Computed values

compound  case  functional  remark  result
monoclinic HfO2(010) between TiN(001) electrodes  Ti vacancy (4.2 Å into the electrode from the electrode's outer plane; nearest its centre are N at 2.1 Å, N at 2.1 Å and N at 2.2 Å) in a stack  PBEsol on r2SCAN geometries  atoms' shifts narrowly missed their lab check; one small model of the interface; the stack has a lower, rebuilt form  defect-induced initial-state N 1s binding-energy shift averaged over 2 atoms 2.1 Å from the defect center -0.46 eV; defect-induced initial-state N 1s binding-energy shift averaged over 4 atoms 2.2 Å from the defect center -0.50 eV; defect-induced initial-state Ti 2p binding-energy shift averaged over 2 atoms 2.8 Å from the defect center 0.04 eV; defect-induced Ti 2p core-level binding energy shift (initial-state approximation, mean of 5 atoms at 2.9 Å from the defect centre, lower-valued of 2 groups there) 0.05 eV; defect-induced initial-state Ti 2p binding-energy shift averaged over 3 atoms 2.9 Å from the defect center (higher-valued of 2 site types at that distance) 0.08 eV; initial-state Ti 2p binding energy shift due to the defect, for a single atom 3.0 Å from the defect centre 0.03 eV
nitrided SiO2 on 4H-SiC(11-20)  interstitial H (charge +1; at the interface; nearest its centre are H at 0.0 Å, N at 1.0 Å and O at 2.3 Å) in a stack  PBEsol on HSE06 geometries  atoms' shifts narrowly missed their lab check; one small model of the interface  initial-state N 1s binding energy shift due to the defect, for a single atom 1.0 Å from the defect centre 2.48 eV; initial-state O 1s binding energy shift due to the defect, for a single atom 2.3 Å from the defect centre 0.72 eV; defect-induced Si 2p XPS binding energy shift in the initial-state approximation for the one atom of the lower-valued of 2 types located 2.4 Å from the center of the defect 0.89 eV; defect-induced initial-state Si 2p binding-energy shift averaged over 2 atoms 2.4 Å from the defect center (higher-valued of 2 site types at that distance) 0.96 eV; initial-state O 1s binding energy shift due to the defect, for a single atom 2.5 Å from the defect centre 0.67 eV; initial-state O 1s binding energy shift due to the defect, for a single atom 2.8 Å from the defect centre 0.69 eV
polar-oriented GaN with Si3N4 overlayers  N vacancy (charge -1; 3.3 Å into the GaN from the interface at the N face (000-1) of GaN; nearest its centre are Ga at 1.7 Å, Ga at 1.8 Å and Ga at 1.9 Å) in a stack  PBEsol on HSE06 geometries  atoms' shifts narrowly missed their lab check; one small model of the interface  defect-induced initial-state N 1s binding-energy shift averaged over 2 atoms 3.1 Å from the defect center (higher-valued of 2 site types at that distance) -0.23 eV; defect-induced N 1s core-level binding energy shift (initial-state approximation, mean of 2 atoms at 3.2 Å from the defect centre, lower-valued of 2 groups there) -0.45 eV; defect-induced initial-state N 1s binding-energy shift averaged over 2 atoms 3.2 Å from the defect center (higher-valued of 2 site types at that distance) -0.34 eV; defect-induced N 1s XPS binding energy shift in the initial-state approximation for the one atom of the lower-valued of 2 types located 3.3 Å from the center of the defect -0.47 eV; defect-induced initial-state N 1s binding-energy shift for one atom 3.3 Å from the defect center (higher-valued of 2 site types at that distance) -0.41 eV; initial-state Ga 2p binding energy shift due to the defect, for a single atom 3.3 Å from the defect centre -0.38 eV
Si2N2O on Si(001)  O vacancy (charge 0; 2.8 Å into the amorphous Si2N2O from the interface; nearest its centre are Si at 1.3 Å, Si at 1.4 Å and O at 2.3 Å) in a stack  PBEsol on HSE06 geometries  atoms' shifts narrowly missed their lab check; one small model of the interface  defect-induced initial-state N 1s binding-energy shift for one atom 3.4 Å from the defect center (higher-valued of 2 site types at that distance) 0.04 eV; initial-state O 1s binding energy shift due to the defect, for a single atom 3.4 Å from the defect centre 0.00 eV; initial-state Si 2p binding energy shift due to the defect, for a single atom 3.5 Å from the defect centre -0.02 eV
SiO2/Si3N4 stack  N vacancy (charge -3; 6.2 Å into the amorphous Si3N4 from the interface; nearest its centre are Si at 1.4 Å, Si at 1.7 Å and Si at 1.8 Å) in a stack  PBEsol on HSE06 geometries  atoms' shifts narrowly missed their lab check; one small model of the interface; not converged with the cell's size  initial-state N 1s binding energy shift due to the defect, for a single atom 2.9 Å from the defect centre -2.05 eV; defect-induced chemical shift of the nitrogen 1s binding energy (initial state, one atom, 3rd highest value among 3 environments at 3.1 Å from the defect centre) -1.42 eV; defect-induced ΔEB(N 1s) (initial state, one atom 3.1 Å from the defect center, 2nd highest of 3 distinct values there) -1.23 eV; initial-state N 1s BE shift due to the defect for the atom with the highest of 3 distinct values 3.1 Å from its center -0.84 eV; initial-state N 1s binding energy shift due to the defect, for a single atom 3.2 Å from the defect centre -1.30 eV; initial-state Si 2p binding energy shift due to the defect, for a single atom 3.2 Å from the defect centre -1.05 eV
polar-oriented Al0.25Ga0.75N with Si3N4 overlayers  N vacancy (charge +3; 3.3 Å into the Al0.25Ga0.75N from the interface at the N face (000-1) of Al0.25Ga0.75N; nearest its centre are Al at 2.2 Å, Ga at 2.3 Å and Ga at 2.3 Å) in a stack  PBEsol on HSE06 geometries  atoms' shifts narrowly missed their lab check; one small model of the interface  defect-induced initial-state N 1s binding-energy shift for one atom 3.3 Å from the defect center (higher-valued of 2 site types at that distance) 0.87 eV; initial-state Ga 2p binding energy shift due to the defect, for a single atom 3.3 Å from the defect centre 0.97 eV; initial-state N 1s binding energy shift due to the defect, for a single atom 3.4 Å from the defect centre 0.86 eV